Simulation summary

formula, theory, minimum distance across the interface d_min [Å]
rhombohedral NaTlO2(10-14) on top of trigonal SiO2(01-11), r2SCAN+rVV10, 1.60